Calculated properties

binary-encounter-Bethe (BEB) theory on G0W0 levels//ωB97X-D3(BJ) predicts that gaseous IrOCl3 (name: trichlorooxoiridium) (remark: not checked against measurements) has a kiz (Maxwellian, Te = 2 eV) of 3.2e-16 m³/s, a kiz (Maxwellian, Te = 3 eV) of 2.9e-15 m³/s, a kiz (Maxwellian, Te = 5 eV) of 2.1e-14 m³/s and a kiz (Maxwellian, Te = 10 eV) of 1.1e-13 m³/s.